Calculated properties

Formula  System  Functional  Remark  Result
amorphous indium gallium zinc oxide with an atomic ratio of In:Ga:Zn = 1:4:1  Ga atom (bonded to 5 O; 3.72 Å from the defect) at an O vacancy holding one H (charge +1; as H on metal; the missing O was bonded to 1 In, 1 Ga and 1 Zn; nearest metals Ga at 1.9 Å, In at 2.2 Å, Zn at 2.2 Å, Ga at 3.4 Å and Ga at 3.6 Å)  HSE06 on r2SCAN geometries  such values missed their lab check; a learned potential made the glass  quadrupole interaction constant C_Q of the ⁷¹Ga nucleus -8.2 MHz
amorphous indium gallium zinc oxide with an atomic ratio of In:Ga:Zn = 4:1:1  Ga atom (bonded to 4 O; 3.76 Å from the defect) at an O vacancy holding one H (charge -1; as H on metal; the missing O was bonded to 3 In; nearest metals In at 1.4 Å, In at 2.2 Å, In at 2.6 Å, In at 3.6 Å and Ga at 3.8 Å)  r2SCAN meta-GGA  such values missed their lab check; a learned potential made the glass; metals trap two of the electrons, and in HSE06 such forms are almost never as stable as charge +1; includes a lasting rearrangement of the glass  quadrupole interaction constant C_Q of the ⁷¹Ga nucleus -10.1 MHz; EFG asymmetry parameter η 0.75
a-Ga-Zn-O (cation ratio Ga:Zn = 5:1)  Ga atom (bonded to 4 O; 3.98 Å from the defect) at interstitial H (charge +1; as a hydroxyl; nearest metals Ga at 2.3 Å, Ga at 2.8 Å, Ga at 2.9 Å, Zn at 2.9 Å and Ga at 3.1 Å)  r2SCAN meta-GGA  such values missed their lab check; a learned potential made the glass  quadrupole interaction constant C_Q of the ⁷¹Ga nucleus 30.2 MHz; EFG asymmetry parameter η 0.28
a-InGaZnO4 obtained at a quenching rate of 3 K ps⁻¹  Ga atom (bonded to 4 O at 1.80 to 1.88 Å), defect-free quenched configuration #6  HSE06 on r2SCAN geometries  such values missed their lab check; a learned potential made the glass  quadrupole interaction constant C_Q of the ⁷¹Ga nucleus 18.8 MHz